Calculated properties

According to r²SCAN+rVV10, the reaction C=C + HCl → C(Cl)-CH of one molecule with one C=C bond in a-C:H (36 at.% H, C96H54) (at one 1.36 Å bond picked as typical, with the attacked C bonded to 3 C, and the double bond's other C to 3 C at angles of 117° and 117° to the bond, in the product) (remark: the glass is a bond-switching model) has a QTAIM charge of the attacked C center of 0.12 e, a Bader atomic charge of the other C in the double bond of 0.04 e, a Bader charge on the Cl atom of the molecule of -0.27 e and a transferred-H Bader charge of 0.02 e.